Simulation summary

Within a learned potential, on a structure that the potential relaxed and DFT didn't, Zr$_6$Ba$_2$N$_9$ (Immm) is found to have a MLIP-relaxed volume (no DFT relaxation) of 16.54 A^3/atom, a formation energy from a machine-learning potential on its own relaxed structure without DFT relaxation of -1.533 eV per atom and a machine-learned force field energy above the hull of competing phases (MLFF-optimised geometry, not optimised by DFT) of 69 meV per atom.
Ni5CuAl2C (P4/mmm) was studied in a learned potential, on a structure that the potential relaxed and DFT didn't, where its MLIP-relaxed volume (no DFT relaxation) equals 10.84 A^3/atom, its formation energy from a machine-learning potential on its own relaxed structure without DFT relaxation equals -0.305 eV per atom and its machine-learned force field energy above the hull of competing phases (MLFF-optimised geometry, not optimised by DFT) equals 64 meV per atom.
Within a learned potential, on a structure that the potential relaxed and DFT didn't, Sc8SnTe7 (P-6m2) is found to have a MLIP-relaxed volume (no DFT relaxation) of 25.17 A^3/atom, a formation energy from a machine-learning potential on its own relaxed structure without DFT relaxation of -1.249 eV per atom and a machine-learned force field energy above the hull of competing phases (MLFF-optimised geometry, not optimised by DFT) of 14 meV per atom.
Within a learned potential, on a structure that the potential relaxed and DFT didn't, CuRhZr$_2$Ge$_2$ (I$\bar{4}$2d) is found to have a MLIP-relaxed volume (no DFT relaxation) of 17.99 A^3/atom, a formation energy from a machine-learning potential on its own relaxed structure without DFT relaxation of -0.668 eV per atom and a machine-learned force field energy above the hull of competing phases (MLFF-optimised geometry, not optimised by DFT) of 161 meV per atom.
Within a learned potential, on a structure that the potential relaxed and DFT didn't, SrMo2O5 (Cmmm) is found to have a MLIP-relaxed volume (no DFT relaxation) of 11.49 A^3/atom, a formation energy from a machine-learning potential on its own relaxed structure without DFT relaxation of -2.371 eV per atom and a machine-learned force field energy above the hull of competing phases (MLFF-optimised geometry, not optimised by DFT) of 91 meV per atom.
Within a learned potential, on a structure that the potential relaxed and DFT didn't, RhGeTe (P2$_1$/c) is found to have a MLIP-relaxed volume (no DFT relaxation) of 19.55 A^3/atom, a formation energy from a machine-learning potential on its own relaxed structure without DFT relaxation of -0.558 eV per atom and a machine-learned force field energy above the hull of competing phases (MLFF-optimised geometry, not optimised by DFT) of 8 meV per atom.
Within a learned potential, on a structure that the potential relaxed and DFT didn't, ordered Mg$_{0.8}$Cd$_{0.2}$O (I4/m) is found to have a MLIP-relaxed volume (no DFT relaxation) of 10.00 A^3/atom, a formation energy from a machine-learning potential on its own relaxed structure without DFT relaxation of -2.688 eV per atom and a machine-learned force field energy above the hull of competing phases (MLFF-optimised geometry, not optimised by DFT) of 73 meV per atom.
Within a learned potential, on a structure that the potential relaxed and DFT didn't, InRh$_2$Ge (P4/mmm) is found to have a MLIP-relaxed volume (no DFT relaxation) of 14.99 A^3/atom, a formation energy from a machine-learning potential on its own relaxed structure without DFT relaxation of -0.504 eV per atom and a machine-learned force field energy above the hull of competing phases (MLFF-optimised geometry, not optimised by DFT) of 68 meV per atom.
BiYCa$_{15}$Si$_7$O$_{32}$ (Pm) was studied in a learned potential, on a structure that the potential relaxed and DFT didn't, where its MLIP-relaxed volume (no DFT relaxation) equals 13.84 A^3/atom, its formation energy from a machine-learning potential on its own relaxed structure without DFT relaxation equals -3.342 eV per atom and its machine-learned force field energy above the hull of competing phases (MLFF-optimised geometry, not optimised by DFT) equals 31 meV per atom.
BiAu (Cmcm) was studied in a learned potential, on a structure that the potential relaxed and DFT didn't, where its MLIP-relaxed volume (no DFT relaxation) equals 25.11 A^3/atom, its formation energy from a machine-learning potential on its own relaxed structure without DFT relaxation equals 0.109 eV per atom and its machine-learned force field energy above the hull of competing phases (MLFF-optimised geometry, not optimised by DFT) equals 109 meV per atom.
Within a learned potential, on a structure that the potential relaxed and DFT didn't, Ni$_2$LaCaGe$_2$ (Pmma) is found to have a MLIP-relaxed volume (no DFT relaxation) of 19.78 A^3/atom, a formation energy from a machine-learning potential on its own relaxed structure without DFT relaxation of -0.625 eV per atom and a machine-learned force field energy above the hull of competing phases (MLFF-optimised geometry, not optimised by DFT) of 53 meV per atom.
Ga$_2$Ir$_2$Si (P$\bar{4}$c2) was studied in a learned potential, on a structure that the potential relaxed and DFT didn't, where its MLIP-relaxed volume (no DFT relaxation) equals 14.77 A^3/atom, its formation energy from a machine-learning potential on its own relaxed structure without DFT relaxation equals -0.530 eV per atom and its machine-learned force field energy above the hull of competing phases (MLFF-optimised geometry, not optimised by DFT) equals 55 meV per atom.
Within a learned potential, on a structure that the potential relaxed and DFT didn't, Pt$_6$Mg$_2$Si (P$\bar{6}$2m) is found to have a MLIP-relaxed volume (no DFT relaxation) of 14.64 A^3/atom, a formation energy from a machine-learning potential on its own relaxed structure without DFT relaxation of -0.543 eV per atom and a machine-learned force field energy above the hull of competing phases (MLFF-optimised geometry, not optimised by DFT) of 147 meV per atom.
Sm$_2$SiSb (I4/mcm) was studied in a learned potential, on a structure that the potential relaxed and DFT didn't, where its MLIP-relaxed volume (no DFT relaxation) equals 25.82 A^3/atom, its formation energy from a machine-learning potential on its own relaxed structure without DFT relaxation equals -0.787 eV per atom and its machine-learned force field energy above the hull of competing phases (MLFF-optimised geometry, not optimised by DFT) equals 274 meV per atom.
Ga9O10 (P-1) was studied in a learned potential, on a structure that the potential relaxed and DFT didn't, where its MLIP-relaxed volume (no DFT relaxation) equals 11.55 A^3/atom, its formation energy from a machine-learning potential on its own relaxed structure without DFT relaxation equals -1.800 eV per atom and its machine-learned force field energy above the hull of competing phases (MLFF-optimised geometry, not optimised by DFT) equals 204 meV per atom.
Within a learned potential, on a structure that the potential relaxed and DFT didn't, GaPt$_2$Fe$_3$ (P2/m) is found to have a MLIP-relaxed volume (no DFT relaxation) of 13.31 A^3/atom, a formation energy from a machine-learning potential on its own relaxed structure without DFT relaxation of -0.281 eV per atom and a machine-learned force field energy above the hull of competing phases (MLFF-optimised geometry, not optimised by DFT) of 62 meV per atom.
Within a learned potential, on a structure that the potential relaxed and DFT didn't, Ir$_2$CsSiAs (P4/nmm) is found to have a MLIP-relaxed volume (no DFT relaxation) of 23.22 A^3/atom, a formation energy from a machine-learning potential on its own relaxed structure without DFT relaxation of -0.420 eV per atom and a machine-learned force field energy above the hull of competing phases (MLFF-optimised geometry, not optimised by DFT) of 113 meV per atom.
Within a learned potential, on a structure that the potential relaxed and DFT didn't, V$_2$CaP$_2$N (P4/mmm) is found to have a MLIP-relaxed volume (no DFT relaxation) of 13.76 A^3/atom, a formation energy from a machine-learning potential on its own relaxed structure without DFT relaxation of -1.000 eV per atom and a machine-learned force field energy above the hull of competing phases (MLFF-optimised geometry, not optimised by DFT) of 88 meV per atom.
IrNiTa (Imm2) was studied in a learned potential, on a structure that the potential relaxed and DFT didn't, where its MLIP-relaxed volume (no DFT relaxation) equals 14.16 A^3/atom, its formation energy from a machine-learning potential on its own relaxed structure without DFT relaxation equals -0.435 eV per atom and its machine-learned force field energy above the hull of competing phases (MLFF-optimised geometry, not optimised by DFT) equals 90 meV per atom.
Li11AlO24 (C2/m) was studied in a learned potential, on a structure that the potential relaxed and DFT didn't, where its MLIP-relaxed volume (no DFT relaxation) equals 8.75 A^3/atom, its formation energy from a machine-learning potential on its own relaxed structure without DFT relaxation equals -1.103 eV per atom and its machine-learned force field energy above the hull of competing phases (MLFF-optimised geometry, not optimised by DFT) equals 177 meV per atom.
WTaTi$_2$C$_4$ (P6$_3$mc) was studied in a learned potential, on a structure that the potential relaxed and DFT didn't, where its MLIP-relaxed volume (no DFT relaxation) equals 10.32 A^3/atom, its formation energy from a machine-learning potential on its own relaxed structure without DFT relaxation equals -0.658 eV per atom and its machine-learned force field energy above the hull of competing phases (MLFF-optimised geometry, not optimised by DFT) equals 78 meV per atom.
WCu$_3$La$_4$O$_{12}$ (R$\bar{3}$c) was studied in a learned potential, on a structure that the potential relaxed and DFT didn't, where its MLIP-relaxed volume (no DFT relaxation) equals 12.38 A^3/atom, its formation energy from a machine-learning potential on its own relaxed structure without DFT relaxation equals -2.591 eV per atom and its machine-learned force field energy above the hull of competing phases (MLFF-optimised geometry, not optimised by DFT) equals 63 meV per atom.
Within a learned potential, on a structure that the potential relaxed and DFT didn't, Nb$_9$Zr$_3$NaC$_3$N$_6$S$_6$ (P31m) is found to have a MLIP-relaxed volume (no DFT relaxation) of 14.24 A^3/atom, a formation energy from a machine-learning potential on its own relaxed structure without DFT relaxation of -1.282 eV per atom and a machine-learned force field energy above the hull of competing phases (MLFF-optimised geometry, not optimised by DFT) of 59 meV per atom.
Within a learned potential, on a structure that the potential relaxed and DFT didn't, MgCaC$_3$ (P2$_1$3) is found to have a MLIP-relaxed volume (no DFT relaxation) of 14.49 A^3/atom, a formation energy from a machine-learning potential on its own relaxed structure without DFT relaxation of -0.022 eV per atom and a machine-learned force field energy above the hull of competing phases (MLFF-optimised geometry, not optimised by DFT) of 97 meV per atom.